r2SCAN run on YTiRuSi2 [I-4m2, No. 119] finished: field gradient Vzz (Ru) = 5.05 ×10²¹ V/m², field gradient's asymmetry (Ru) = 0.00, quadrupole coupling size (Ru) = 56.2 MHz, highest NQR line (Ru) = 16.9 MHz, field gradient Vzz (Si) = -2.38 ×10²¹ V/m², field gradient's asymmetry (Si) = 0.58
r2SCAN run on Ba2Mg5Zn4 [C2/m, No. 12] finished: field gradient Vzz (Ba) = 4.84 ×10²¹ V/m², field gradient's asymmetry (Ba) = 0.33, quadrupole coupling size (Ba) = 27.6 MHz, highest NQR line (Ba) = 14.1 MHz
r2SCAN run on double perovskite Sr2CaUO6 finished: field gradient Vzz (Sr) = -5.26 ×10²¹ V/m², field gradient's asymmetry (Sr) = 0.43, quadrupole coupling size (Sr) = 38.8 MHz, highest NQR line (Sr) = 6.37 MHz, field gradient Vzz (Ca) = 0.75 ×10²¹ V/m², field gradient's asymmetry (Ca) = 0.87
r2SCAN run on KY(SO4)2 (potassium yttrium sulfate) [P-3, No. 147] finished: field gradient Vzz (S) = -3.39 ×10²¹ V/m², field gradient's asymmetry (S) = 0.00, quadrupole coupling size (S) = 5.69 MHz, highest NQR line (S) = 2.84 MHz